DFT results

r²SCAN+U gives Rb2InNp3O12 (#12) a net magnetic moment of 0.0 μB/atom.

r²SCAN+rVV10 predicts that Ba8Pd2As (P-1) has a net magnetic moment of 0.1 μB/atom.

r²SCAN+rVV10 predicts that Rb3SrCe2S6 (#12) has a net magnetic moment of 0.0 μB/atom.

r²SCAN+U gives CaMn2O6 (#12) a net magnetic moment of 0.0 μB/atom.

r²SCAN+U gives CeIn3Cl6 (P21/c) a net magnetic moment of 0.1 μB/atom.

r2SCAN gives Ti2VPt5 (#72) a net magnetic moment of 0.0 μB/atom.

r2SCAN gives In2HfF11 (#72) a net magnetic moment of 0.1 μB/atom.

r2SCAN predicts that Y2Sc6O (#139) has a net magnetic moment of 0.0 μB/atom.

r2SCAN predicts that VFeIr6 (#123) has a net magnetic moment of 0.0 μB/atom.

r2SCAN predicts that Y6CoRh2 (#14) has a net magnetic moment of 0.0 μB/atom.

r²SCAN+rVV10 gives CsLaMnS3 (#63) a net magnetic moment of 0.0 μB/atom.

r2SCAN predicts that HfNi12Ga3 (#123) has a net magnetic moment of 0.2 μB/atom.

r2SCAN predicts that Li3YNp2Se6 (#12) has a net magnetic moment of 0.7 μB/atom.

r²SCAN+U predicts that Cu2Fe2Ge4O13 (#11) has a net magnetic moment of 0.0 μB/atom.

r2SCAN gives CrPdPt6 (#123) a net magnetic moment of 0.0 μB/atom.

r2SCAN gives Ni6AgAl (P4/mmm) a net magnetic moment of 0.4 μB/atom.

r2SCAN gives RhRu2O6 (#150) a net magnetic moment of 0.1 μB/atom.

r2SCAN predicts that Y6Ag2C (#14) has a net magnetic moment of 0.0 μB/atom.

r2SCAN gives TiTaNi (#70) a net magnetic moment of 0.1 μB/atom.

r²SCAN+rVV10 gives Ba6Au2AsI3 (#12) a net magnetic moment of 0.0 μB/atom.

r²SCAN+rVV10 gives Cs2RbZrCl6 (R-3m) a net magnetic moment of 0.1 μB/atom.

r²SCAN+rVV10 gives CuCrTe4 (#12) a net magnetic moment of 0.0 μB/atom.

r²SCAN+U predicts that AgCu(SeO4)2 (#2) has a net magnetic moment of 0.0 μB/atom.

r2SCAN gives La2Co5AlB2 (#127) a net magnetic moment of 0.1 μB/atom.

r2SCAN gives La3Cu3Si (#12) a net magnetic moment of 0.1 μB/atom.

r2SCAN predicts that Y5RuIr4 (#123) has a net magnetic moment of 0.0 μB/atom.

r²SCAN+rVV10 predicts that C18H26CuN4O4 (#2) has a net magnetic moment of 0.0 μB/atom.

r2SCAN predicts that Ti3Pd3Pt2 (#47) has a net magnetic moment of 0.0 μB/atom.

r2SCAN gives Tl2PbRuF8 (#10) a net magnetic moment of 0.0 μB/atom.

r2SCAN gives Sc4Ni2RhGa (R-3m) a net magnetic moment of 0.0 μB/atom.

r2SCAN gives BaLa2Co (#164) a net magnetic moment of 0.1 μB/atom.

r²SCAN+U+rVV10 predicts that CsAgV2Cl8 (P-3) has a net magnetic moment of 0.3 μB/atom.